First-principles data

MnGaAlS₄, freestanding sheet | GGA-PBE | mean distance to the nearest neighbour 2.320 Å | height between the outermost atoms 9.171 Å | lattice constant a 3.689 Å | mean distance from the S site to its first shell of neighbours 2.358 Å
ordered W₀.₅Mo₀.₅O₂ in P2₁/c, monoclinic, lattice fixed to that of WTiO₄ | GGA-PBEsol | mean distance to the nearest neighbour 1.936 Å | mean distance from the Mo site to its 6 nearest neighbours 2.007 Å
Ga3AlN2P2 in P3m1, +2% biaxial strain in the (11-20) plane, other dimensions held | GGA-PBEsol | mean distance to the nearest neighbour 2.069 Å | shortest distance from P to its first shell of neighbours 2.278 Å | longest distance from P to its first shell of neighbours 2.398 Å
LaTiO₂Se in P4/mmm, tetragonal, lattice fixed to that of LaTiO₂S | GGA-PBE | mean distance to the nearest neighbour 2.247 Å | mean distance from the Se site to its 2 nearest neighbours 2.397 Å